First-principles data

Q: What does r²SCAN + SOC give for La$_2$Bi$_4$O$_9$ (C2, No. 5)?
A: The 900 K intrinsic carrier concentration is 3e+15 cm^-3.

Q: What does r²SCAN + SOC give for ilmenite silver bismuthate (remark: The undoped crystal's own electrons and holes change the coefficient by 10 μV/K or more up to 10²¹ per cm³ at 300 K, up to 10²¹ at 600 K and up to 10²¹ at 900 K, and the second set's often at heavier doping and lower temperature too. Those values, of which some even have their sign reversed, hang on the overlap, and on giving electrons and holes the same relaxation time. r2SCAN can close a real gap. HSE06 gives these bands no gap)?
A: The 300 K intrinsic carrier concentration is 2.3e+20 cm^-3, the 600 K intrinsic carrier concentration is 3.6e+20 cm^-3 and the 900 K intrinsic carrier concentration is 5e+20 cm^-3.

Task: estimate the HSE06 + SOC result for ordered Hf$_{0.5}$Ti$_{0.5}$S$_2$ (C2/m, No. 12).
Answer: 600 K intrinsic carrier concentration 4e+15 cm^-3 and 900 K intrinsic carrier concentration 2.9e+17 cm^-3

Q: What does HSE06 + SOC give for RbInTe$_2$ (I4/mcm, No. 140)?
A: The 900 K intrinsic carrier concentration is 2.9e+15 cm^-3.

Task: estimate the r²SCAN + SOC result for skutterudite cobalt triantimonide (remark: The undoped crystal's own electrons and holes change the coefficient by 10 μV/K or more up to 10¹⁸ per cm³ at 600 K and up to 10¹⁹ at 900 K, and the second set's often at heavier doping and lower temperature too. Those values hang on the gap, and on giving electrons and holes the same relaxation time. HSE06 gives these bands a gap of 0.65 eV).
Answer: 300 K intrinsic carrier concentration 2.1e+15 cm^-3, 600 K intrinsic carrier concentration 6.1e+17 cm^-3 and 900 K intrinsic carrier concentration 7.1e+18 cm^-3

Q: What does HSE06 + SOC give for CdGaSbSe (R3m)?
A: The 600 K intrinsic carrier concentration is 3.5e+15 cm^-3 and the 900 K intrinsic carrier concentration is 8.5e+16 cm^-3.

Q: What does r²SCAN + SOC give for Ge$_3$Te$_2$Se (P3m1, No. 156) (remark: The undoped crystal's own electrons and holes change the coefficient by 10 μV/K or more up to 10¹⁸ per cm³ at 600 K and up to 10¹⁹ at 900 K, and the second set's often at heavier doping and lower temperature too. Those values, of which some even have their sign reversed, hang on the gap, and on giving electrons and holes the same relaxation time. r2SCAN usually makes a gap too narrow. HSE06 gives these bands a gap of 0.57 eV)?
A: The 300 K intrinsic carrier concentration is 3e+15 cm^-3, the 600 K intrinsic carrier concentration is 6.6e+17 cm^-3 and the 900 K intrinsic carrier concentration is 5.9e+18 cm^-3.

Task: estimate the r²SCAN + SOC result for Ba$_3$(BO$_3$)As (P6$_3$/mmc, No. 194).
Answer: 900 K intrinsic carrier concentration 4.7e+15 cm^-3